DFT results

Formula; Space group; measured; Theory; Formation energy from the elements [eV/atom]
Sr2HfRuO6 (strontium hafnium ruthenium oxide); C2/m; -; DFT (r2SCAN); -2.9
kalsilite (AlKO4Si); P6_3; formation enthalpy -2111.8 kJ/mol, or -3.1268 eV/atom (kalsilite, 298 K); DFT-PBEsol; -2.9